Computed values

3.0×10²¹ cm⁻³ Te-doped SiC (polytype 4H, P63mc, C-site dopant fraction 6.25%), periodic array of neutral dopants, site beside 4 Si (hexagonal), at the undoped r2SCAN lattice, site symmetry 3m, no spin-orbit coupling / HSE06 on r2SCAN geometries (remark: not checked against measurements; another form is close in energy, and other methods may prefer it; the valence band edge is ill-defined) / calculated mean energy of the Te p level in the gap (above the valence band edge): 0.64 eV / calculated bottom of the Te p level in the gap (above the valence band edge): 0.62 eV / calculated top of the Te p level in the gap (above the valence band edge): 0.68 eV / occupied fraction of the Te p-like level inside the energy gap: 100 % / share on Te of the Te p level in the gap: 43 %
4H-SiC (P63mc) with Te on 1.56% of the Si sites (7.6×10²⁰ cm⁻³), periodic array of neutral dopants, site beside 4 C (hexagonal), at the undoped r2SCAN lattice, site symmetry 3m, no spin-orbit coupling / LAK on r2SCAN geometries (remark: not checked against measurements; another form is close in energy, and other methods may prefer it) / calculated mean energy of the Te p level in the gap (above the valence band edge): 2.03 eV / calculated bottom of the Te p level in the gap (above the valence band edge): 1.79 eV / calculated top of the Te p level in the gap (above the valence band edge): 2.11 eV / occupied fraction of the Te p-like level inside the energy gap: 100 % / share on Te of the Te p level in the gap: 33 %